Simulation summary

| compound | space group | theory | calculated direct band gap [eV] | calculated E_g^SOC [eV] |
|---|---|---|---|---|
| Fe4Te3S | P4mm | HSE | 1.01 | 1.00 |